First-principles data

Q: What does r²SCAN give for P trapped at a vacancy of Cu in CuAl2 (space group I4/mcm) (P next to 2 Cu and 8 Al)?
A: The vibrational energy ħω of P in the fixed host (lowest of three modes) is 20 meV, the vibrational energy ħω of P in the fixed host (middle of three modes) is 20 meV and the vibrational energy ħω of P in the fixed host (highest of three modes) is 32 meV.